Relaxed structures from a DFT study of these cases:
- the reaction Zr(N2H4)* + N2H4(g) → Zr(N2H4)2* at a top Zr atom (originally bonded to 6 F) on β-ZrF4(100)
- the reaction Zr(N2H4)2* + 4 F* → Zr vacancy + ZrF4(N2H4)2(g) at a top Zr atom (originally bonded to 6 F) on β-ZrF4(100)
- the reaction Zr* + 4 F* → Zr vacancy + ZrF4(g) at a top Zr atom (originally bonded to 6 F) on β-ZrF4(100)
- the reaction Zr* + 4 F* + 2 N2H4(g) → Zr vacancy + ZrF4(N2H4)2(g) at a top Zr atom (originally bonded to 6 F) on β-ZrF4(100)
- the etch reaction ZrF4(s) + 2 N2H4(g) → ZrF4(N2H4)2(g) of bulk ZrF4 (C2/c)
- a top Zr atom (originally bonded to 6 F) carrying 1 N2H4 on β-ZrF4(100)
- a top Zr atom (originally bonded to 6 F) carrying 2 N2H4 on β-ZrF4(100)

They can include metastable forms and reference structures, such as a clean host or a free molecule. Learned potentials proposed many of the starting structures, and made any amorphous part.

A slab (F128H8N4Zr32), relaxed in r2SCAN+rVV10 with the first 54 atoms held:
172
Lattice="12.5928 0 0 3.1541 12.1914 0 0 0 32.5" pbc="T T F"
F 8.293 0.229 6.013
F 3.203 1.425 6
F 3.574 6.325 6.014
F 11.076 7.521 6
F 10.513 4.226 6.604
F 6.764 6.041 6.618
F 5.794 10.322 6.604
F 14.638 12.137 6.618
F 1.495 4.386 6.896
F 9.369 10.482 6.896
F 5.878 0.895 7.079
F 13.751 6.991 7.079
F 4.005 3.724 7.285
F 11.879 9.819 7.285
Zr 4.113 1.719 7.613
Zr 2.83 5.574 7.57
Zr 11.987 7.815 7.613
Zr 10.704 11.67 7.57
F 10.845 2.102 8.087
F 6.126 8.197 8.088
F 8.74 5.354 8.188
F 4.021 11.45 8.188
F 11.486 5.972 8.32
F 6.767 12.068 8.32
F 4.787 5.819 8.4
F 12.66 11.915 8.4
Zr 11.532 0.152 8.48
Zr 10.416 4.125 8.471
Zr 6.812 6.248 8.48
Zr 5.697 10.221 8.471
F 7.436 0.999 9.049
F 2.662 2.151 9
F 2.717 7.094 9.049
F 10.536 8.247 9.001
F 0.376 1.393 9.327
F 5.309 2.244 9.284
F 8.855 3.015 9.265
F 12.305 3.808 9.312
F 6.688 4.335 9.289
F 8.249 7.488 9.327
F 13.182 8.34 9.285
F 4.135 9.111 9.265
F 7.586 9.904 9.312
F 14.561 10.431 9.289
F 2.225 4.56 9.396
F 10.1 10.656 9.396
F 10.72 0.757 10.428
Zr 7.088 2.545 10.386
Zr 1.327 2.974 10.4
F 10.132 5.055 10.414
F 6.001 6.853 10.428
Zr 2.369 8.641 10.386
Zr 9.201 9.069 10.4
F 5.413 11.15 10.414
F 14.098 7.049 11.448
F 9.708 7.285 11.446
F 6.207 0.957 11.45
F 1.83 1.194 11.453
F 8.639 1.646 11.492
F 3.099 3.331 11.488
F 8.027 4.058 11.455
F 13.397 4.64 11.544
F 3.923 7.739 11.485
F 10.952 9.432 11.511
F 13.492 9.58 11.546
F 3.309 10.152 11.458
F 8.661 10.751 11.527
F 12.279 2.463 11.566
F 5.622 3.466 11.563
F 7.568 8.556 11.565
Zr 9.383 5.391 12.339
Zr 4.661 11.488 12.344
F 12.208 0.097 12.364
Zr 10.609 1.463 12.368
F 10.286 3.485 12.395
F 7.5 6.2 12.365
Zr 5.884 7.561 12.369
F 5.576 9.583 12.372
F 12.959 11.783 12.745
F 5.105 5.678 12.757
F 11.391 5.679 12.766
F 6.665 11.777 12.795
F 2.704 5.192 13.102
F 12.485 7.882 13.117
F 10.558 11.252 13.132
F 4.608 1.78 13.192
Zr 4.29 3.812 13.17
Zr 13.406 5.991 13.161
Zr 12.184 9.912 13.179
Zr 8.683 12.071 13.153
F 1.483 0.652 13.979
F 6.92 1.236 13.973
F 9.298 1.784 13.984
F 2.644 2.855 14.043
F 8.594 4.337 14.01
F 9.394 6.752 13.965
F 2.16 7.329 14.044
F 4.564 7.892 13.967
F 8.386 10.108 14.006
F 3.914 10.429 14.002
F 11.806 1.862 14.09
F 6.214 3.641 14.078
F 13.104 4.085 14.065
F 7.083 7.966 14.078
F 10.589 8.914 14.111
F 14.096 9.733 14.059
F 4.896 0.132 15.112
Zr 7.811 2.718 15.109
F 4.164 4.633 15.098
F 12.652 6.329 15.093
Zr 8.855 8.396 15.134
Zr 3.115 8.859 15.147
F 12.047 10.742 15.104
Zr 0.957 2.301 15.168
F 9.592 3.233 16.064
F 4.922 9.264 16.111
F 2.672 1.458 16.177
F 6.06 2.176 16.18
F 8.032 6.748 16.177
F 3.527 7.07 16.232
F 9.751 10.039 16.231
F 8.265 0.974 16.263
F 1.922 3.842 16.301
F 10.423 7.536 16.302
F 13.939 8.345 16.253
F 0.308 0.728 16.389
F 12.164 3.155 16.409
F 2.731 10.403 16.434
F 7.378 4.199 16.544
F 7.483 9.138 16.486
Zr 4.501 1.093 17.029
Zr 3.363 5.134 17.033
Zr 12.374 7.223 17.018
Zr 11.225 11.239 17.056
F 6.713 11.427 17.14
F 5.403 5.714 17.217
F 4.161 3.2 17.338
F 11.508 5.393 17.274
F 14.1 6.046 17.329
F 11.919 9.263 17.318
F 13.251 11.571 17.296
F 9.361 12.188 17.497
F 11.053 1.563 17.931
Zr 10.61 3.561 17.892
Zr 7.323 5.737 17.91
Zr 6.016 9.555 17.941
Zr 15.191 11.871 18.109
F 9.277 5.348 18.207
F 4.476 10.957 18.291
F 7.076 7.66 18.468
H 13.778 9.45 18.516
F 4.608 8.37 18.553
H 2.794 9.064 18.588
H 1.71 1.469 18.656
F 8.975 2.918 18.668
F 4.036 1.114 18.869
F 3.417 5.186 18.91
F 12.483 7.342 18.912
N 14.674 9.708 18.929
F 11.256 11.179 18.94
N 0.892 1.181 19.19
H 12.985 2.043 19.414
F 11.796 3.69 19.393
F 6.818 4.972 19.548
F 6.825 10.156 19.547
F 14.462 12.127 19.873
H 2.174 0.057 20.237
N 14.659 9.543 20.359
N 1.426 0.707 20.46
H 14.177 8.675 20.572
H 14.105 10.309 20.727
H 0.678 0.171 20.892

A slab (F128H8N4Zr32), relaxed in r2SCAN+rVV10 with the first 54 atoms held:
172
Lattice="12.5928 0 0 3.1541 12.1914 0 0 0 32.5" pbc="T T F"
F 8.293 0.229 6.013
F 3.203 1.425 6
F 3.574 6.325 6.014
F 11.076 7.521 6
F 10.513 4.226 6.604
F 6.764 6.041 6.618
F 5.794 10.322 6.604
F 14.638 12.137 6.618
F 1.495 4.386 6.896
F 9.369 10.482 6.896
F 5.878 0.895 7.079
F 13.751 6.991 7.079
F 4.005 3.724 7.285
F 11.879 9.819 7.285
Zr 4.113 1.719 7.613
Zr 2.83 5.574 7.57
Zr 11.987 7.815 7.613
Zr 10.704 11.67 7.57
F 10.845 2.102 8.087
F 6.126 8.197 8.088
F 8.74 5.354 8.188
F 4.021 11.45 8.188
F 11.486 5.972 8.32
F 6.767 12.068 8.32
F 4.787 5.819 8.4
F 12.66 11.915 8.4
Zr 11.532 0.152 8.48
Zr 10.416 4.125 8.471
Zr 6.812 6.248 8.48
Zr 5.697 10.221 8.471
F 7.436 0.999 9.049
F 2.662 2.151 9
F 2.717 7.094 9.049
F 10.536 8.247 9.001
F 0.376 1.393 9.327
F 5.309 2.244 9.284
F 8.855 3.015 9.265
F 12.305 3.808 9.312
F 6.688 4.335 9.289
F 8.249 7.488 9.327
F 13.182 8.34 9.285
F 4.135 9.111 9.265
F 7.586 9.904 9.312
F 14.561 10.431 9.289
F 2.225 4.56 9.396
F 10.1 10.656 9.396
F 10.72 0.757 10.428
Zr 7.088 2.545 10.386
Zr 1.327 2.974 10.4
F 10.132 5.055 10.414
F 6.001 6.853 10.428
Zr 2.369 8.641 10.386
Zr 9.201 9.069 10.4
F 5.413 11.15 10.414
F 6.19 0.953 11.433
F 14.086 7.057 11.448
F 9.718 7.282 11.446
F 1.835 1.2 11.454
F 8.635 1.639 11.504
F 3.104 3.342 11.487
F 8.029 4.047 11.476
F 13.402 4.641 11.547
F 3.922 7.732 11.483
F 10.956 9.449 11.495
F 13.483 9.59 11.533
F 3.311 10.143 11.456
F 8.668 10.744 11.535
F 12.279 2.461 11.561
F 5.625 3.462 11.565
F 7.58 8.544 11.572
F 12.21 0.089 12.342
Zr 9.388 5.39 12.342
Zr 4.664 11.484 12.34
Zr 10.612 1.462 12.367
F 10.289 3.483 12.384
F 7.501 6.187 12.371
Zr 5.882 7.56 12.369
F 5.59 9.58 12.351
F 5.104 5.678 12.756
F 11.391 5.675 12.778
F 6.669 11.784 12.792
F 12.955 11.796 12.777
F 2.708 5.205 13.113
F 12.467 7.882 13.127
Zr 8.685 12.08 13.149
F 4.601 1.787 13.205
Zr 4.29 3.819 13.172
Zr 13.406 5.996 13.17
Zr 12.181 9.908 13.166
F 10.561 11.271 13.157
F 6.929 1.294 13.903
F 1.486 0.641 13.976
F 9.336 1.82 14.025
F 2.628 2.866 14.019
F 9.391 6.745 13.961
F 2.161 7.361 14.005
F 4.568 7.893 13.964
F 10.534 8.928 14.033
F 14.098 9.742 14.018
F 8.354 10.122 14.011
F 3.936 10.411 13.978
F 11.828 1.837 14.064
F 6.222 3.667 14.073
F 13.104 4.09 14.053
F 8.661 4.324 14.069
F 7.083 7.95 14.08
F 4.964 0.145 15.119
Zr 0.968 2.304 15.149
Zr 7.802 2.717 15.103
F 4.149 4.608 15.115
F 12.713 6.34 15.116
Zr 8.856 8.403 15.113
Zr 3.096 8.86 15.14
F 12.036 10.637 15.124
F 2.729 1.463 16.122
F 4.883 9.237 16.126
F 8.186 0.873 16.153
F 6.079 2.174 16.203
F 8.096 6.751 16.189
F 3.479 7.039 16.192
F 10.486 7.59 16.24
F 9.728 10.031 16.235
F 12.082 3.159 16.278
F 1.886 3.834 16.333
F 13.933 8.4 16.259
F 15.307 10.515 16.274
F 0.376 0.777 16.424
F 9.437 3.083 16.364
F 7.295 4.26 16.462
F 7.455 9.111 16.465
Zr 4.509 1.088 17.039
Zr 11.217 11.212 17.047
Zr 3.338 5.134 17.051
Zr 12.393 7.267 17.059
F 6.773 11.42 17.141
F 11.469 5.422 17.198
F 5.372 5.771 17.234
F 13.227 11.635 17.199
F 4.165 3.205 17.34
F 14.088 6.072 17.397
F 11.896 9.288 17.434
F 9.361 12.173 17.541
F 11.103 1.548 17.924
Zr 10.768 3.593 17.938
Zr 7.305 5.746 17.873
Zr 6.004 9.53 17.933
Zr 15.161 11.792 18.027
F 9.225 5.177 18.146
F 4.505 10.969 18.166
F 7.146 7.657 18.492
H 1.652 1.288 18.627
F 4.666 8.33 18.577
F 14.743 10.081 18.807
F 3.999 1.134 18.877
F 3.418 5.152 18.928
F 12.235 7.215 18.937
F 11.345 11.389 18.949
F 12.349 3.665 19.051
N 0.881 1.028 19.248
F 9.676 3.022 19.414
H 13.015 1.906 19.495
F 6.827 4.853 19.46
F 6.704 10.184 19.582
H 13.022 11.928 19.803
N 10.828 0.031 19.998
H 10.73 1.017 20.238
H 5.114 11.834 20.182
N 1.403 0.446 20.465
H 2.068 1.102 20.866
H 14.352 10.544 20.975
N 14.365 11.53 21.221
H 15.348 11.768 21.356

A slab (F128H8N4Zr32), relaxed in r2SCAN+rVV10 with the first 54 atoms held:
172
Lattice="12.5928 0 0 3.1541 12.1914 0 0 0 32.5" pbc="T T F"
F 8.293 0.229 6.013
F 3.203 1.425 6
F 3.574 6.325 6.014
F 11.076 7.521 6
F 10.513 4.226 6.604
F 6.764 6.041 6.618
F 5.794 10.322 6.604
F 14.638 12.137 6.618
F 1.495 4.386 6.896
F 9.369 10.482 6.896
F 5.878 0.895 7.079
F 13.751 6.991 7.079
F 4.005 3.724 7.285
F 11.879 9.819 7.285
Zr 4.113 1.719 7.613
Zr 2.83 5.574 7.57
Zr 11.987 7.815 7.613
Zr 10.704 11.67 7.57
F 10.845 2.102 8.087
F 6.126 8.197 8.088
F 8.74 5.354 8.188
F 4.021 11.45 8.188
F 11.486 5.972 8.32
F 6.767 12.068 8.32
F 4.787 5.819 8.4
F 12.66 11.915 8.4
Zr 11.532 0.152 8.48
Zr 10.416 4.125 8.471
Zr 6.812 6.248 8.48
Zr 5.697 10.221 8.471
F 7.436 0.999 9.049
F 2.662 2.151 9
F 2.717 7.094 9.049
F 10.536 8.247 9.001
F 0.376 1.393 9.327
F 5.309 2.244 9.284
F 8.855 3.015 9.265
F 12.305 3.808 9.312
F 6.688 4.335 9.289
F 8.249 7.488 9.327
F 13.182 8.34 9.285
F 4.135 9.111 9.265
F 7.586 9.904 9.312
F 14.561 10.431 9.289
F 2.225 4.56 9.396
F 10.1 10.656 9.396
F 10.72 0.757 10.428
Zr 7.088 2.545 10.386
Zr 1.327 2.974 10.4
F 10.132 5.055 10.414
F 6.001 6.853 10.428
Zr 2.369 8.641 10.386
Zr 9.201 9.069 10.4
F 5.413 11.15 10.414
F 6.189 0.956 11.438
F 14.092 7.05 11.446
F 9.717 7.281 11.444
F 1.834 1.2 11.456
F 8.635 1.64 11.499
F 3.105 3.341 11.486
F 8.028 4.05 11.471
F 3.922 7.738 11.485
F 10.95 9.444 11.503
F 13.485 9.588 11.533
F 3.309 10.152 11.45
F 8.662 10.748 11.531
F 12.278 2.46 11.563
F 5.624 3.461 11.568
F 13.402 4.635 11.556
F 7.581 8.544 11.57
Zr 9.387 5.391 12.341
F 5.59 9.581 12.347
Zr 4.663 11.484 12.339
F 12.209 0.093 12.356
Zr 10.611 1.462 12.368
F 10.286 3.483 12.386
F 7.501 6.189 12.373
Zr 5.885 7.561 12.37
F 5.1 5.679 12.753
F 11.39 5.671 12.779
F 6.666 11.783 12.801
F 12.954 11.792 12.761
F 2.704 5.202 13.118
F 12.467 7.881 13.106
F 10.558 11.265 13.146
F 4.602 1.787 13.216
Zr 4.289 3.819 13.171
Zr 13.404 5.999 13.171
Zr 12.182 9.91 13.169
Zr 8.684 12.077 13.15
F 6.928 1.283 13.912
F 1.48 0.64 13.982
F 9.323 1.807 14.008
F 2.62 2.865 14.011
F 9.397 6.753 13.961
F 2.16 7.359 14.008
F 4.571 7.892 13.965
F 14.09 9.735 14.026
F 8.373 10.112 14.005
F 3.933 10.404 13.969
F 11.822 1.853 14.079
F 6.226 3.673 14.073
F 13.096 4.1 14.08
F 8.647 4.332 14.057
F 7.086 7.959 14.076
F 10.565 8.924 14.075
F 4.958 0.129 15.122
Zr 7.799 2.719 15.098
F 4.153 4.6 15.115
F 12.697 6.362 15.109
Zr 8.86 8.4 15.123
Zr 3.101 8.857 15.142
F 12.035 10.687 15.114
Zr 0.971 2.304 15.152
F 2.729 1.462 16.119
F 4.885 9.243 16.127
F 8.194 0.916 16.188
F 6.057 2.175 16.176
F 8.061 6.744 16.168
F 3.499 7.034 16.191
F 9.733 10.038 16.243
F 2.723 10.528 16.249
F 9.504 3.118 16.251
F 1.899 3.837 16.331
F 10.462 7.571 16.278
F 13.949 8.393 16.266
F 0.372 0.774 16.428
F 12.116 3.132 16.352
F 7.336 4.215 16.522
F 7.46 9.116 16.465
Zr 4.508 1.087 17.04
Zr 11.224 11.228 17.046
Zr 3.351 5.135 17.052
Zr 12.396 7.267 17.06
F 6.769 11.419 17.146
F 11.517 5.396 17.204
F 5.392 5.745 17.239
F 13.236 11.661 17.181
F 4.168 3.202 17.348
F 14.099 6.074 17.392
F 11.909 9.296 17.399
F 9.367 12.185 17.548
Zr 10.715 3.589 17.914
Zr 7.325 5.751 17.886
Zr 6.007 9.529 17.937
F 11.102 1.541 18.014
Zr 15.162 11.788 18.012
F 9.273 5.271 18.13
F 4.499 10.96 18.181
F 7.159 7.666 18.486
F 4.674 8.317 18.57
H 1.675 1.252 18.676
F 14.727 10.047 18.729
F 3.976 1.134 18.874
F 3.42 5.153 18.929
F 12.237 7.229 18.936
F 11.374 11.372 18.945
F 9.328 2.976 19.11
N 0.861 1.024 19.25
F 12.1 3.674 19.256
H 12.978 1.904 19.451
F 6.869 4.918 19.51
F 6.702 10.169 19.591
H 13.137 11.657 19.896
N 14.083 11.998 20.089
H 4.918 11.785 20.294
H 10.318 1.682 20.397
N 1.286 0.465 20.514
H 14.488 11.267 20.67
H 2.007 1.07 20.9
N 10.759 0.955 20.955
H 11.696 1.263 21.195

A slab (F128H8N4Zr32), relaxed in r2SCAN+rVV10 with the first 54 atoms held:
172
Lattice="12.5928 0 0 3.1541 12.1914 0 0 0 32.5" pbc="T T F"
F 8.293 0.229 6.013
F 3.203 1.425 6
F 3.574 6.325 6.014
F 11.076 7.521 6
F 10.513 4.226 6.604
F 6.764 6.041 6.618
F 5.794 10.322 6.604
F 14.638 12.137 6.618
F 1.495 4.386 6.896
F 9.369 10.482 6.896
F 5.878 0.895 7.079
F 13.751 6.991 7.079
F 4.005 3.724 7.285
F 11.879 9.819 7.285
Zr 4.113 1.719 7.613
Zr 2.83 5.574 7.57
Zr 11.987 7.815 7.613
Zr 10.704 11.67 7.57
F 10.845 2.102 8.087
F 6.126 8.197 8.088
F 8.74 5.354 8.188
F 4.021 11.45 8.188
F 11.486 5.972 8.32
F 6.767 12.068 8.32
F 4.787 5.819 8.4
F 12.66 11.915 8.4
Zr 11.532 0.152 8.48
Zr 10.416 4.125 8.471
Zr 6.812 6.248 8.48
Zr 5.697 10.221 8.471
F 7.436 0.999 9.049
F 2.662 2.151 9
F 2.717 7.094 9.049
F 10.536 8.247 9.001
F 0.376 1.393 9.327
F 5.309 2.244 9.284
F 8.855 3.015 9.265
F 12.305 3.808 9.312
F 6.688 4.335 9.289
F 8.249 7.488 9.327
F 13.182 8.34 9.285
F 4.135 9.111 9.265
F 7.586 9.904 9.312
F 14.561 10.431 9.289
F 2.225 4.56 9.396
F 10.1 10.656 9.396
F 10.72 0.757 10.428
Zr 7.088 2.545 10.386
Zr 1.327 2.974 10.4
F 10.132 5.055 10.414
F 6.001 6.853 10.428
Zr 2.369 8.641 10.386
Zr 9.201 9.069 10.4
F 5.413 11.15 10.414
F 6.2 0.946 11.428
F 1.831 1.196 11.446
F 9.719 7.284 11.446
F 8.636 1.643 11.505
F 3.096 3.333 11.499
F 8.028 4.051 11.474
F 13.4 4.644 11.545
F 14.09 7.062 11.458
F 3.924 7.731 11.474
F 10.955 9.451 11.499
F 13.48 9.594 11.53
F 3.309 10.142 11.462
F 8.672 10.744 11.536
F 12.275 2.464 11.554
F 5.624 3.462 11.565
F 7.578 8.547 11.573
F 12.209 0.09 12.347
Zr 9.388 5.391 12.34
Zr 4.663 11.485 12.343
Zr 10.614 1.465 12.367
F 10.286 3.486 12.384
F 7.503 6.192 12.372
Zr 5.879 7.56 12.371
F 5.585 9.581 12.359
F 5.108 5.676 12.753
F 11.391 5.674 12.778
F 6.672 11.78 12.786
F 12.954 11.798 12.778
F 2.711 5.2 13.104
F 12.472 7.884 13.133
Zr 8.687 12.083 13.143
F 4.605 1.784 13.178
Zr 4.289 3.819 13.177
Zr 13.406 5.991 13.177
Zr 12.187 9.908 13.165
F 10.561 11.268 13.168
F 6.931 1.294 13.906
F 1.5 0.659 13.957
F 9.337 1.825 14.025
F 9.393 6.747 13.963
F 2.152 7.341 14.037
F 4.55 7.891 13.951
F 10.54 8.929 14.038
F 14.112 9.738 14.01
F 8.352 10.128 14.017
F 3.935 10.429 13.997
F 11.829 1.863 14.05
F 2.669 2.86 14.078
F 6.214 3.663 14.079
F 13.132 4.086 14.057
F 8.652 4.328 14.067
F 7.08 7.952 14.086
F 4.942 0.171 15.108
Zr 7.805 2.719 15.102
F 4.152 4.647 15.115
F 12.678 6.328 15.116
Zr 8.86 8.405 15.108
F 12.059 10.635 15.129
Zr 0.963 2.286 15.168
Zr 3.093 8.868 15.153
F 4.926 9.211 16.078
F 8.216 0.877 16.155
F 2.694 1.41 16.173
F 6.092 2.172 16.199
F 8.099 6.744 16.194
F 3.476 7.057 16.219
F 10.472 7.594 16.249
F 13.904 8.386 16.242
F 9.738 10.054 16.222
F 0.285 0.75 16.331
F 12.091 3.181 16.291
F 9.437 3.106 16.359
F 1.895 3.815 16.353
F 15.294 10.457 16.35
F 7.285 4.262 16.469
F 7.481 9.09 16.478
Zr 4.516 1.091 17.03
Zr 3.333 5.136 17.044
Zr 11.238 11.212 17.043
Zr 12.384 7.263 17.055
F 11.453 5.423 17.215
F 5.365 5.776 17.25
F 6.903 11.384 17.158
F 4.18 3.203 17.318
F 13.234 11.608 17.265
F 14.078 6.061 17.384
F 11.886 9.279 17.439
F 6.235 0.024 17.543
F 11.084 1.558 17.891
Zr 10.77 3.588 17.94
Zr 7.3 5.752 17.87
Zr 5.991 9.546 17.897
F 4.572 11.058 17.913
Zr 15.213 11.822 18.111
F 9.214 5.166 18.166
F 7.094 7.664 18.499
F 4.601 8.41 18.546
F 3.926 1.137 18.861
F 3.406 5.132 18.923
F 12.247 7.212 18.939
F 14.739 10.122 18.91
H 1.921 1.199 18.995
F 11.286 11.342 18.965
F 12.321 3.664 19.097
N 0.927 1.099 19.203
F 9.668 3 19.421
F 6.827 4.879 19.474
H 0.584 1.963 19.621
F 6.52 10.225 19.612
H 12.836 12.1 19.575
N 10.598 0.171 19.949
N 3.869 12.136 20.046
H 10.537 1.168 20.147
H 4.741 11.637 20.205
H 0.231 0.154 20.919
H 14.163 10.696 20.912
N 14.001 11.664 21.186
H 13.153 11.678 21.745
